DFT results

crystal, symmetry, functional, conduction-band effective mass [m₀]
orthorhombic BeCdSe2, Pmc21, GGA-PBEsol, 0.15